[r2SCAN+SOC] (110)-oriented cubic Mg-Sc-Au compound MgScAu2 surface (space group Fm-3m), 9.3 Å thin film (remark: doubtful: it includes the strain energy of another functional's geometry): E_surf = 1.15 J/m^2
[r²SCAN] (001)-oriented tetragonal Cr-Pd compound CrPd4 surface (space group I4/m), 3.9 Å thin film (remark: not the ground state): magnetization M = 0.71 Bohr magnetons per atom
[HSEsol] Sc2IrCu (space group Fm-3m), Zr substituting for Sc, 1 in 16: density of states N(E) averaged over approximately EF ± 0.4 eV = 0.467 states/eV per atom
[PBEsol] orthorhombic ordered CdS0.25Te0.75 (space group Amm2), arsenic substitutional on tellurium (site 2 of 2), 1 out of 12: substitution energy E_sub = 1.37 eV